Simulation summary

| Formula | Case | Method | Remark | Mean energy of the V d level in the valence band (above the valence band edge) [eV] | Bottom of the V d level in the valence band (above the valence band edge) [eV] | Top of the V d level in the valence band (above the valence band edge) [eV] | Filling of the V d level in the valence band [%] | Share on V of the V d level in the valence band [%] |
|---|---|---|---|---|---|---|---|---|
| 2H-MoS$_{2}$:V (P63/mmc, 12.5% Mo-site substitution, [V] = 2.3×10²¹ cm⁻³) | bulk layered material, ordered neutral dopants, lattice constants fixed at pristine r2SCAN+rVV10 values, SOC neglected | r²SCAN on r²SCAN+rVV10 geometries | not checked against measurements | -0.920 | -1.25 | -0.490 | 83 | 29 |